We ran HSE06 on a neutral silver vacancy defect (16-fold site) in SrAg5 in F-43m, No. 216 (24-atom cell) and found that its density of states N(E) averaged over approximately EF ± 0.4 eV is 0.307 states/eV per atom.
When cadmium substituting for rhodium (site 2 of 2) in NbRh in Pmma, No. 51 (8.33% Cd) is calculated with LDA, the density of states N(E) averaged over approximately EF ± 0.4 eV is 0.885 states/eV per atom.
When a neutral magnesium vacancy defect (8-fold site) in Mg3Pd4Al2 in P-3m1, No. 164 (36-atom cell) is calculated with r2SCAN, the density of states N(E) averaged over approximately EF ± 0.4 eV is 0.374 states/eV per atom.
When Ni2GaO4 in I4_1/amd, No. 141 is calculated with HISS, the density of states N(E) averaged over approximately EF ± 0.4 eV is 0.151 states/eV per atom, the DOS spin polarization near EF is 100 % and the highest spin moment of any atom is 1.493 μB.
We ran vdW-DF-cx on nitrogen substituting for sulfur (site 2 of 2) in BaHf4S8 in R-3m, No. 166 (1 in 16) and found that its density of states N(E) averaged over approximately EF ± 0.4 eV is 0.294 states/eV per atom.
When lead substituting for aluminum (next to 9 Al and 3 Ga) in Ag3Ga2Al6 in R-3m, No. 166 (1 in 24) is calculated with r²SCAN+SOC (remark: doubtful), the density of states N(E) averaged over approximately EF ± 0.4 eV is 0.315 states/eV per atom.
When Ga substituting for Al in Zr5Cu2Al in C2/m (1 in 4) is calculated with HSE06, the density of states N(E) averaged over approximately EF ± 0.4 eV is 0.645 states/eV per atom.
When sulfur substituting for selenium (site 5 of 5) in ZrPt3Se5Te3 in P3m1, No. 156 (1 in 15) is calculated with rVV10, the density of states N(E) averaged over approximately EF ± 0.4 eV is 0.392 states/eV per atom.
When Y5Sb3 in P63/mcm is calculated with r²SCAN+SOC, the density of states N(E) averaged over approximately EF ± 0.4 eV is 0.719 states/eV per atom.
When a neutral interstitial oxygen atom in In5As2Sb3 in C2/m, No. 12 (30-atom cell) is calculated with HSE12, the density of states N(E) averaged over approximately EF ± 0.4 eV is 0.346 states/eV per atom.
We ran HSE06 on sodium substituting for strontium in SrScAs in I4/mmm, No. 139 (1 in 10) and found that its density of states N(E) averaged over approximately EF ± 0.4 eV is 0.718 states/eV per atom.
When SnGe2Si4C3 in Cm, No. 8 is calculated with HSE06, the density of states N(E) averaged over approximately EF ± 0.4 eV is 0.113 states/eV per atom.